Calculated properties

crystal & symmetry & system & method & remark & defect formation energy [eV] \\
\hline
Al1 Fe2 Zn1 & P4/mmm & Zn$_{\mathrm{Fe}}$[0], vs. pure elements, 32 atoms/cell & r2SCAN+rVV10 & doubtful: it includes the strain energy of another functional's geometry & 0.30 \\
ordered CdS$_{0.4}$Se$_{0.6}$ & C2 & S$_{\mathrm{Se}}$[0] (site 2 of 2), vs. pure elements, 40 atoms/cell & DFT-PBEsol & - & -0.13 \\
C1 N2 Ti3 & P4/nmm & V$_{\mathrm{C}}$[0], vs. pure elements, 48 atoms/cell & hybrid DFT (HSE06) & doubtful: it includes the strain energy of another functional's geometry & 1.20 \\
Sc4RuRh2Sn & R-3m & neutral Sn-on-Sc antisite (14-fold site), 32-atom cell, from the pure elements & r2SCAN+SOC & doubtful: it includes the strain energy of another functional's geometry & 0.76 \\
Rh3 Ta4 & P6/mmm & V$_{\mathrm{Rh}}$[0], 28-atom supercell, Rh-rich conditions & DFT-PBEsol & - & 3.34 \\
Al1 Cu7 & Fm-3m & V$_{\mathrm{Al}}$[0], 32-atom supercell, Al-rich conditions & hybrid DFT (HSE06) & doubtful: it includes the strain energy of another functional's geometry & 1.99 \\
P1 Pt5 Sc1 & P4/mmm & V$_{\mathrm{P}}$[0], vs. pure elements, 28 atoms/cell & MACE-MPA-0 (machine-learned potential) & - & 2.42 \\
Ca2 N1 Ni1 Pt1 & P4/mmm & V$_{\mathrm{Ni}}$[0], vs. pure elements, 30 atoms/cell & DFT-PBEsol & - & 2.16 \\
Ge2 Ni3 Si1 Ti3 & P-62m & Si$_{\mathrm{Ni}}$[0], vs. pure elements, 27 atoms/cell & DFT-PBEsol & - & 0.93 \\
Al2 Co1 Cu3 Hf2 & P3m1 & Al$_{\mathrm{Cu}}$[0] (next to 3 Al, 1 Co, 3 Cu and 4 Hf), vs. pure elements, 32 atoms/cell & r2SCAN+SOC & doubtful: it includes the strain energy of another functional's geometry & -0.10 \\
Ba3AlN3 & P63/m & neutral Al interstitial, 42-atom cell, from the pure elements & r2SCAN+D4 & - & -0.15 \\
La1 Ni8 P2 & C2/m & V$_{\mathrm{Ni}}$[0] (next to 9 Ni and 1 P), vs. pure elements, 33 atoms/cell & r2SCAN+rVV10 & - & 1.53 \\